Simulation summary

According to r²SCAN+rVV10, a surface Co atom (bonded to 9 Co, and to B and Cl of the adsorbate; 0.1 Å above the adsorbate-free surface's top heavy atom; one of 3 alike) beside intact adsorbed BCl3 on clean Co(0001) (adsorption density 1.19 nm⁻²) (remark: at best metastable, as a reacted form is lower) has a minimum Co–Co bond length of 2.44 Å, a largest bond length d(Co–Co) of 2.50 Å, a surface–adsorbate Co–B bond length of 2.23 Å and a surface–adsorbate Co–Cl bond length of 2.39 Å.